Calculated properties

Crystal & Symmetry & Functional & Result \\
\hline
AlPSeS3 & P1 & r²SCAN & stiffness matrix element C$_{45}$ 0.6 GPa; stiffness matrix element C$_{46}$ 1.4 GPa; stiffness matrix element C$_{56}$ 0.7 GPa \\
AgBiSnTe$_{3}$ & P2$_{1}$/m & r2SCAN+rVV10 & Bader volume averaged over Ag sites 20.1 Å³; Bader volume averaged over Bi sites 26.4 Å³; Bader volume averaged over Sn sites 26.2 Å³; Bader volume averaged over Te sites 37.4 Å³ \\